Calculated properties

* hydroxylated (111) surface of bixbyite-type Y$_{2}$O$_{3}$ with a bridging OH coverage of 3.1 nm⁻², surface Y atom (bonded to 5 O, and to N of the adsorbate; 1.1 Å below the adsorbate-free surface's top heavy atom) beside the adsorbed product of the step OH* + aniline → NHPh* + H2O, coverage 0.52 per nm²: r2SCAN ΔSCF on r2SCAN+rVV10 geometries (remark: its lab check passed, but had no case like this; the product may have lower forms; less sure for a transition metal in a compound) Y 3d5/2 binding energy shift relative to the substrate peak 0.34 eV, initial-state Y 3d5/2 chemical shift referenced to the substrate signal 0.30 eV, final-state (screening) contribution to the Y 3d5/2 binding energy shift from the substrate line 0.04 eV